## free-standing (-111) slab of monoclinic (P21/c) ZrO2 with 6 cation layers, bare, doped with 1 La for Zr and 1 F for O per 44 Å² cell, dopants in the outermost cation layer
r2SCAN on r2SCAN+rVV10 geometries results
remark: the same calculation in r2SCAN+rVV10 missed its lab check
segregation energy E_seg relative to the centre of the film (negative if favourable): -2.371 eV per La